First-principles data

Formula, Space group, Case, Theory, Remark, Result, observed
"W_Se in freestanding 1L WSe₂ (2H phase, biaxial strain ε = +4%)", -, -, r2SCAN+rVV10+SOC, such values missed their lab check, (+2/+1) charge transition level above the VBM -0.78 eV; (+2/+1) charge transition level below the CBM 1.74 eV; defect level ε(+2/+1) with respect to the vacuum level -6.04 eV; (+1/0) charge transition level above the VBM 0.05 eV; (+1/0) charge transition level below the CBM 0.92 eV; defect level ε(+1/0) with respect to the vacuum level -5.21 eV, -
3C-silicon carbide, F4̄3m, "point defect W_Si, in its lowest form at each charge", DD-r2SCAN, not checked against measurements, "(+1/0) charge transition level above the VBM 1.83 eV; shift per unit pressure of the (+1/0) defect level measured from the valence band edge, E_T − E_V 10 meV/GPa; pressure coefficient of the energy separation from the (+1/0) level up to the CBM -11 meV/GPa", "SiC (4H, P63mc): defect level below the conduction band = 1.45 eV (for W, deep donor (+/0), approximate optical photoionization threshold, photo-induced absorption threshold)"